First-principles data

| formula | theory | remark | through-sheet diffusion barrier from the deepest site [eV] |
|---|---|---|---|
| one Sn atom on suspended single-layer 1H-WSe2 with a vacancy cluster of one W plus three nearest-neighbour Se atoms, cut from the top face | HSE06+rVV10 on r2SCAN+rVV10 geometries | not checked against measurements; assumes that the spin changes freely; leaving the opening costs more | 0.59 |
| lone chromium (Cr) atom on free-standing pristine monolayer 1H-WSe2, lattice stretched 6% in both in-plane directions | r2SCAN+rVV10 | not checked against measurements; the top is a crossing of two electronic states | 1.33 |
| one Sc atom on free-standing monolayer 1T-PtS2 with two S vacancies, one in each face and as close as they can be | r2SCAN+rVV10 | not checked against measurements; the empty opening is metastable; leaving the opening costs more; a lower state that displaces an atom of the sheet isn't counted | 0.47 |
| one Ta atom on free-standing pristine monolayer 1H-WSe2, at 4% biaxial tension | rev-vdW-DF2 on r2SCAN+rVV10 geometries | not checked against measurements; may not be converged | 4.52 |